formula; space group; case; functional; magnetic moment [μB per atom]
Cr2OSe; P-4m2; spins ferromagnetic; PBE; 1.5
Ca2VRuO6; #14; -; r²SCAN; 0.2